Calculations on Na4Y3AsS8 in #166 with HSE06 yield a bandgap calculated with spin–orbit coupling (SOC) of 2.72 eV.
With HSE06, we obtain for Ba8Sr3CaW4O24 in #2 a bandgap calculated with spin–orbit coupling (SOC) of 4.35 eV.
Calculations on NaPu4Br10 in #87 with r²SCAN+rVV10 yield a bandgap calculated with spin–orbit coupling (SOC) of 0.00 eV.
Calculations on ScRhAu2 in I4/mmm with r2SCAN yield a bandgap calculated with spin–orbit coupling (SOC) of 0.00 eV.
Calculations on SrPtN in P42/mmc with HSE06 yield a bandgap calculated with spin–orbit coupling (SOC) of 0.00 eV.
Calculations on Pd2AuSb in #225 with HSE06 yield a bandgap calculated with spin–orbit coupling (SOC) of 0.00 eV.
With r²SCAN+rVV10, we obtain for MnSiTe3 in #148 a bandgap calculated with spin–orbit coupling (SOC) of 0.00 eV.
With HSE06, we obtain for NbPdTe2 in #14 a bandgap calculated with spin–orbit coupling (SOC) of 0.00 eV.
Calculations on Hf3Zr4TaN8 in R-3m with r2SCAN yield a bandgap calculated with spin–orbit coupling (SOC) of 0.00 eV.
With r2SCAN, we obtain for BaSrZn2SnSi in #156 a bandgap calculated with spin–orbit coupling (SOC) of 0.00 eV.
With HSE06, we obtain for Na2In in C2221 a bandgap calculated with spin–orbit coupling (SOC) of 0.00 eV.
With r2SCAN, we obtain for LaIrSn2 in #63 a bandgap calculated with spin–orbit coupling (SOC) of 0.00 eV.